1. Co4CsCl8 (P3): r²SCAN+U+rVV10 electron effective mass 1.70 m_e
2. Sn3Ga4AgBa2 (P-4m2): r2SCAN mean Bader basin volume (Ba) 28.1 Å³, mean Bader basin volume (Ag) 25.5 Å³, mean Bader basin volume (Ga) 22.5 Å³, mean Bader basin volume (Sn) 30.0 Å³
3. Zn7Cu2Pt2 (Imm2): r2SCAN nearest neighbours (Pt–Zn) 2.48 Å, nearest neighbours (Cu–Zn) 2.50 Å
4. LaAl2 (lanthanum dialuminide) (P6/mmm): r2SCAN interband ε2 (0.5 eV) 14, interband ε2 (0.75 eV) 13, interband ε2 (1 eV) 17, interband ε2 (1.25 eV) 22, interband ε2 (1.5 eV) 18, interband ε2 (2 eV) 16
5. Cu4Au5Al (P4/mmm): r2SCAN mean Bader charge (Cu) 0.36 e, mean Bader charge (Au) -0.68 e, mean Bader charge (Al) 1.99 e
6. TaRhGe (P-6m2): HSE06 theoretical band gap 0.00 eV
7. RhCo2Zr3 (P4/mmm): r2SCAN colour CIELAB (L*) 74, colour CIELAB (a*) 1, colour CIELAB (b*) 0.00, colour CIELAB (C*) 1
8. Sn3Pd4ScSr2 (P-4m2): r2SCAN colour CIELAB (L*) 76, colour CIELAB (a*) 5, colour CIELAB (b*) 0.00, colour CIELAB (C*) 5